## an isolated pair of neutral Co and Hf atoms, lowest electronic state found
scalar-relativistic r2SCAN results
highest occupied orbital energy (1.3 Å apart): -3.36 eV
highest occupied orbital energy (1.4 Å apart): -3.40 eV
highest occupied orbital energy (1.5 Å apart): -3.44 eV
highest occupied orbital energy (1.6 Å apart): -3.48 eV
highest occupied orbital energy (1.8 Å apart): -3.61 eV
highest occupied orbital energy (2 Å apart): -3.77 eV

## pair of neutral P and Pb atoms in vacuum, lowest of the calculated electronic states
scalar-relativistic r2SCAN results
highest occupied orbital energy (0.3 Å apart): -2.30 eV
highest occupied orbital energy (0.35 Å apart): -2.29 eV
highest occupied orbital energy (0.4 Å apart): -2.11 eV
highest occupied orbital energy (0.45 Å apart): -2.60 eV
highest occupied orbital energy (0.5 Å apart): -3.00 eV
highest occupied orbital energy (0.6 Å apart): -2.84 eV